Computed values

r2SCAN gives an O atom (bonded to 2 Ga and 1 Zn; 3.50 Å from the defect) at an O vacancy holding two H (charge 0; as two H on metals; the missing O was bonded to 2 Ga and 1 Zn; nearest metals Ga at 1.9 Å, Zn at 2.1 Å, Ga at 2.5 Å, Ga at 3.1 Å and Zn at 3.4 Å) in amorphous InGaZnO4 (remark: such values missed their lab check; a learned potential made the glass) a C_Q(¹⁷O) of 4.19 MHz and a η (EFG) of 0.28.